Simulation summary

RhSbTe4 (space group P2/m) by r2SCAN+rVV10 => avg. Bader charge (Rh) -0.16 e, avg. Bader charge (Sb) 0.51 e, avg. Bader charge (Te) -0.09 e
ScMoSi (space group Pnma) by r2SCAN meta-GGA => number of electrons in occupied 3d states per Sc atom 1.9, scandium 3d band centre (filled states only, Fermi level at zero) -1.61 eV, number of electrons in occupied 4d states per Mo atom 5.4, molybdenum 4d band centre (filled states only, Fermi level at zero) -2.13 eV, number of electrons in occupied 3p states per Si atom 3.0, silicon 3p band centre (filled states only, Fermi level at zero) -2.83 eV
C12H10Cu3I3N6 (space group P-1) by r2SCAN+rVV10 => energy above the ground-state hull 238 meV per atom, cohesive energy Ec 4.74 eV/atom, crystal density 3.06 g/cm^3, E_form (SOC) 0.009 eV/atom
C4H2Ag2O4 (space group P21/c) by r2SCAN+rVV10 shifted to the HSE06 gap => RI (long-wavelength limit) 1.97, ε_inf 3.87, real part of the complex refractive index at 589 nm 2.04, long-wavelength birefringence 0.201, birefringence at 589 nm 0.257, Abbe no. 14
Ca2Pt4Sn3Sb (space group P-4m2) by r2SCAN meta-GGA => zz component of the Ca electric-field-gradient tensor in its principal axis system 0.36 ×10²¹ V/m², Ca quadrupolar asymmetry parameter ηQ 0.89, magnitude of e²qQ/h at the Ca site 0.355 MHz, highest NQR transition frequency for Ca 0.070 MHz, zz component of the Sb electric-field-gradient tensor in its principal axis system -13.2 ×10²¹ V/m², Sb quadrupolar asymmetry parameter ηQ 0.00
Sc11Pd4Au9 (space group Cmmm) by r2SCAN meta-GGA => Sc-3d N(EF) per eV per Sc atom 0.84, Pd-4d N(EF) per eV per Pd atom 0.095, Au-5d N(EF) per eV per Au atom 0.089
FePd (space group Pmma) by r2SCAN meta-GGA => μ_Fe 3.31 Bohr magnetons, μ_Pd 0.37 Bohr magnetons [expt.: FePd (CuAu type, P4/mmm): ordered moment 0.3 μB (for Pd, ordered state); FePd (CuAuI type, P4/mmm): ordered moment 2.85 μB (for Fe)]
Zn3Al5 (space group P-1) by r2SCAN meta-GGA => L* 95, CIELAB a* 0.00, b* 0.00, C* (CIELAB color) 0.00
TiWFe4 (space group F-43m) by r2SCAN meta-GGA => Ti-3d N(EF) per eV per Ti atom 1.35, W-5d N(EF) per eV per W atom 2.13, Fe-3d N(EF) per eV per Fe atom 0.66
Al(H2PO2)3 (space group C2/c) by r2SCAN meta-GGA => computed band gap Eg 6.29 eV
SrCoO3 (space group C2221) by r2SCAN+U => hole mass along the a-axis 8.4 m₀, effective mass of holes in the b direction 9.7 m₀
BaSb2Xe5F22 (space group Fmmm) by r2SCAN shifted to the HSE06 gap => photon energy at which the direct absorption coefficient reaches 1 μm⁻¹ 5.57 eV, computed absorption edge offset above Eg 0.86 eV, photon energy at which the direct absorption coefficient reaches 10 μm⁻¹ 6.69 eV, direct-transition absorption coefficient α(589 nm) 0.00 per μm, maximum theoretical PV efficiency for a 0.5-micrometer-thick absorber (direct absorption only) 0.0 %
TiSn(PO4)2 (space group P21/m) by r2SCAN+rVV10 => number of electrons in occupied 3d states per Ti atom 1.9, occupied Ti 3d band center relative to the valence band maximum -4.62 eV, number of electrons in occupied 5s states per Sn atom 1.7, occupied Sn 5s band center relative to the valence band maximum -3.05 eV, number of electrons in occupied 5p states per Sn atom 1.0, occupied Sn 5p band center relative to the valence band maximum -3.60 eV
LiNi6O6F (space group I4/mmm) by r2SCAN+U => number of electrons in occupied 3d states per Ni atom 8.2, occupied Ni 3d band center relative to the valence band maximum -2.67 eV, number of electrons in occupied 2p states per O atom 5.3, occupied O 2p band center relative to the valence band maximum -3.14 eV, number of electrons in occupied 2p states per F atom 5.8, occupied F 2p band center relative to the valence band maximum -5.47 eV
V2CP MAX phase (space group P63/mmc) by r2SCAN meta-GGA => (ρλ)_max (worst transport axis) 13.6 ×10⁻¹⁶ Ω m²
AgAu3In (space group P21/m) by r2SCAN meta-GGA => (ρλ)_max (worst transport axis) 15.6 ×10⁻¹⁶ Ω m²
C15H18BrNO4S (space group P21) by r2SCAN+rVV10 => shortest C–Br distance 1.91 Å
HfTa5C6 (space group C2/m) by r2SCAN meta-GGA => interband imaginary permittivity ε″ at 3 eV 5.4, interband imaginary permittivity ε″ at 5 eV 17
Sr2MgGa2 (space group C2/m) by r2SCAN meta-GGA => Fermi-level density of states 0.73 per eV per atom
Hf2Ag3In2 (space group C2/m) by r2SCAN meta-GGA => electronic density of states N(EF) with SO coupling 0.55 per eV per atom
LaRhSbO6 (space group P312), 121Sb Mössbauer parameters by r2SCAN meta-GGA => Sb isomer shift δ (vs. InSb) 7.01 mm/s, quadrupolar coupling constant at the Sb nucleus -3.21 mm/s, zz component of the Sb electric-field-gradient tensor in its principal axis system 7.32 ×10²¹ V/m², Sb quadrupolar asymmetry parameter ηQ 0.16
Mg3TiPd4 (space group P4/mmm) by r2SCAN meta-GGA => Fermi-level density of states 0.60 per eV per atom
CuHf2S4 (space group Fd-3m) by r2SCAN meta-GGA => second-order elastic constant C11 143 GPa, second-order elastic constant C12 76.5 GPa, second-order elastic constant C44 39.9 GPa
BaIn2Sn4 (space group Cmmm) by r2SCAN meta-GGA => interband imaginary permittivity ε″ at 0.5 eV 100, interband imaginary permittivity ε″ at 0.75 eV 84, interband imaginary permittivity ε″ at 1 eV 51, interband imaginary permittivity ε″ at 1.25 eV 36, interband imaginary permittivity ε″ at 1.5 eV 31, interband imaginary permittivity ε″ at 2 eV 20